Calculated properties

1. Cl-terminated Si(001)-(2×1) except at the reaction site, reaction Si4H10(g) → Si2H5* + Si2H5* (dissociative adsorption) at the two atoms of one dimer (bare Si and bare Si), surface supercell of 2.36 nm²: r²SCAN+rVV10 Si-Si distance at the transition state (a bond that the reaction forms, shorter of two) 2.67 Å, Si-Si distance at the transition state (a bond that the reaction forms, longer of two) 2.83 Å, Si-Si distance at the transition state (a bond that the reaction breaks) 2.51 Å, lower bound on the transition state's imaginary frequency 94 cm-1